Computed values

* MgCd2Sc6In3 (space group No. 12): PET-OMat-S (machine-learned potential) volume 22.5 Å³ per atom
* Cd6SeS3Te2 (space group No. 5), sheared by +1.2% between the [100] and [010] axes: Stillinger-Weber (force field) (remark: without LO-TO splitting) highest zone-center phonon frequency 366 cm⁻¹
* In3AlAs2Sb2 (space group Pmm2), +1% uniaxial strain along [010]: PET-OMAD-S (machine-learned potential) energy relative to the unstrained cell 0.556 meV/atom, uniaxial stress, positive in tension 0.587 GPa
* Cu4Cd2SiGeS8 (space group Pm): HSE06 hybrid DFT mean distance from Si to its 4 nearest neighbours 2.143 Å, mean distance from Ge to its 4 nearest neighbours 2.231 Å
* Cd2Pb2SnS5 (space group R3m), on the lattice of Mg2Pb2SnS5: r2SCAN meta-GGA lowest optical phonon at the zone centre (negative if imaginary) 38.18 cm⁻¹
* Sr4As2HBr (space group No. 166): optB88-vdW calculated band gap 1.53 eV
* CsVTe3 (space group C2221): MACE-MPA-0 (machine-learned potential) (remark: doubtful: it relaxed to a cell whose proportions differ from the given one's by over 8%) volume 36.5 Å³ per atom
* Ti2SSeTe2 (space group No. 156), under biaxial strain of -1.2% in the (0001) plane: rVV10 calculated band gap 0.00 eV
* Ba2SrCaS4 (space group No. 10), uniaxial strain ∥ [100]: +1.5%: HSE06 hybrid DFT calculated smallest direct gap 3.139 eV, energy relative to the unstrained cell 1.342 meV/atom, uniaxial stress, positive in tension 0.993 GPa
* Ti2AlCu (space group No. 123), at the lattice parameters of Ti2AlAg: MS2 net magnetic moment 0.48 μB per atom
* Pd3PtGe4 (space group No. 6): r2SCAN+SOC density of states within about 0.2 eV of the Fermi level 0.255 states/eV per atom
* B3P2Sb (space group No. 44), pressurized to 6 GPa: r2SCAN meta-GGA lattice constant a 3.316 Å, lattice constant b 9.968 Å, lattice constant c 4.721 Å, density 4.600 g/cm³, mean distance to the nearest neighbour 1.975 Å, shortest distance from B to its first shell of neighbours 1.928 Å
* Ru, uniaxial strain ∥ [11-20]: +1.5%: r2SCAN meta-GGA calculated band gap 0.00 eV [experimental value: unstrained Ru (hexagonal, P63/mmc): band gap = 0 eV (a metal, no gap)]
* Li2Be2PSb (space group P4mm): DFT (PBEsol) elastic constant C13 22.97 GPa, elastic constant C33 89.77 GPa, elastic constant C44 33.00 GPa, Poisson's ratio (Hill average) 0.282, longitudinal speed of sound in a polycrystal 5.149 km/s, transverse speed of sound in a polycrystal 2.837 km/s
* 1T-TaS2, under biaxial strain of +1.2% in the (0001) plane: HSE06+D3(BJ) calculated band gap 0.00 eV
* Heusler MnCo2Sn, uniaxial strain ∥ [110]: +3%: r2SCAN meta-GGA density of states within about 0.2 eV of the Fermi level 0.477 states/eV per atom, mean Fermi velocity 4.550 10⁵ m/s, spin polarisation near the Fermi level 8.02 %, largest spin moment on one atom 3.490 μB, energy relative to the unstrained cell 8.563 meV/atom, uniaxial stress, positive in tension 6.951 GPa [experimental value: unstrained MnCo2Sn (L2_1, Fm-3m): ordered moment = 3.6 μB (for Mn)]